First-principles data

the study of adsorption in HSE06+D4 (starting from r2SCAN's structures) predicts that Sc2NiAs(102) (Pmc21) has an adsorption energy of O by HSE06+D4 of -2.63 eV.
the study of adsorption in HSE06+D4 (starting from r2SCAN's structures) predicts that the (010) surface of Sc2GaTe (Cmcm) has an adsorption energy of O by HSE06+D4 of 0.24 eV.